orthorhombic ZrRhIrPt (Pmmm) was studied in DFT (r2SCAN), where its absorption of a small sphere in water (400 to 700 nm) equals 8.0 μm²/μm³ and its absorption of a small sphere in water (700 to 1350 nm) equals 4.6 μm²/μm³.
Sc4CoPt3 (I4/mmm) was studied in DFT (r2SCAN), where its absorption of a small sphere in water (400 to 700 nm) equals 24 μm²/μm³ and its absorption of a small sphere in water (700 to 1350 nm) equals 6.7 μm²/μm³.
Within DFT (r2SCAN), orthorhombic Sc6IrZn5 (Cmmm) is found to have an absorption of a small sphere in water (400 to 700 nm) of 18 μm²/μm³ and an absorption of a small sphere in water (700 to 1350 nm) of 7.2 μm²/μm³.
Within DFT (r2SCAN), tetragonal BaZn2Ga2 (I4/mmm) is found to have an absorption of a small sphere in water (400 to 700 nm) of 15 μm²/μm³ and an absorption of a small sphere in water (700 to 1350 nm) of 8.1 μm²/μm³.